DFT results

## Al₂PSb (Pmc2₁, orthorhombic), -0.5% (001) biaxial strain
PBEsol results
volume: 24.3 Å³/atom

## GaBr₂Cl (P1, triclinic)
HSE06+D3(BJ) results
volume: 25.5 Å³/atom